First-principles data

Formula	Symmetry	System	Functional	Result
ordered Sr3Si0.5Ge0.5O	Imm2, #44	-	HISS	average electron effective mass 0.14 mₑ
Sr2ScSbO6	C2/m	-	PBEsol	average electron effective mass 0.59 mₑ
MgZn5Te6	P3m1, #156	-	r2SCAN	crystallographic density Dx 5.252 g/cm3; mean nearest-neighbour distance 2.661 Å; lattice parameter along the a axis 4.348 Å; lattice parameter c 21.57 Å; mean distance between the tellurium site and the 4 closest atoms 2.674 Å
Ti2MoAlN2	Imm2, #44	pressure: 12 GPa	LDA	volume per atom 11 Å^3/atom